Q: What does r2SCAN give for BaTi6O13 (barium hexatitanate) in P-1?
A: The shear modulus is 70.0 GPa, the Young's modulus is 180 GPa, the Poisson ratio is 0.28, the density is 4.56 g/cm³, the hydrostatic bulk modulus is 136 GPa and the universal anisotropy index is 0.18.